Computed values

Calculations on the intermediate in the aqueous cleavage of the Si-Si bond of SiH(SiH3)F-SiH3 (a cluster model of silicon) by water (helped by NH3) (3 further explicit waters, etchant at 1 mol/L, associative path; at this point: adduct) with B3LYP-D4/C-PCM yield a Si-Si distance (bond to the leaving group) of 2.351 Å, a Si-O distance (new bond) of 1.784 Å and an angle between the new bond and the bond to the leaving group of 100 degrees.
Calculations on an O vacancy near the monoclinic-ZrO2(001)/amorphous-SiO2 interface (layer: amorphous SiO2, distance from interface 2: 4.6 Å, bonded atoms: 2 Si) with HISS (remark: one site in one model; not converged with the cell's size; the same calculation in HSE06 missed its lab check) yield an effective correlation energy U (charge +1) of -1.60 eV.
Calculations on the dissociation of adsorbed MoOCl4 into adsorbed MoCl4 and O on NH-precovered Mo(321) (10.8 NH per nm²) (A = 1.11 nm²) with rev-vdW-DF2 (remark: this method missed its lab check on clean surfaces' barriers; the layer rearranges into a higher form than its reference, and a lower one may exist; only an estimate, as no saddle converged; the clean surface's value is doubtful) yield an energy of the transition state less that on the clean surface, both relative to the gas of 3.35 eV.
With HSE06-D3(BJ)//r2SCAN+rVV10, we obtain for the reaction Si* + 2 Zn(CH3)2(g) → [2 Zn in Si's place]* + Si(CH3)4(g) at a top Si atom (originally bonded to 4 O) on a-SiO2, 1.4 free OH per square nanometre (cell area 1.45 nm²) (remark: not checked against measurements; another Si also takes a fifth neighbour, which the equation doesn't show; one patch of a glass that a learned potential made; the site is in a strained three-membered ring; the surface is metastable, as it has a lower form) a reaction energy of the conversion of -0.31 eV.
With HISS, we obtain for the Al_{Ti} defect in anatase titania (spin state with total moment 1 μB for defect charge 0 and 0 μB for defect charge -1) (remark: the same atoms are lower as another defect; the host itself traps this carrier about as well; this method missed its lab check) a transition level above valence band (0/-1) of 1.35 eV and a transition level below conduction band (0/-1) of 3.11 eV.
Calculations on 4H-SiC (P63mc) with a substitutional V concentration of 3.0×10²¹/cm³ (6.25% of Si lattice sites) (periodic array of neutral dopants, site beside 4 C (quasi-cubic), at the undoped r2SCAN lattice, no spin-orbit coupling) with HSE06 on r2SCAN geometries (remark: not checked against measurements) yield a magnetic moment per dopant of 1 μB, a magnetic moment on V of 1.04 μB and a magnetic moment on V's neighbors of -0.15 μB.
Calculations on Ti on In's site in InAl3As4 (space group P-43m) (an ordered alloy) with r2SCAN with HSE06 band edges (remark: such peaks were too low in GaN; this method missed its lab check on levels) yield an emission peak if radiative (electron capture at charge +1) of 1.09 eV.
With rev-vdW-DF2, we obtain for OH on Cl-precovered Rh(211) (5.6 Cl/nm²) (A = 1.07 nm²) a net Bader charge on the adsorbate of -0.38 e, a work function change on adsorption of 0.08 eV and a highest harmonic wavenumber of the adsorbate of 3525 cm-1.